Calculated properties

Crystal, Space group, Functional, Bulk modulus [GPa]
AgCuTi2, No. 156, PBEsol, 118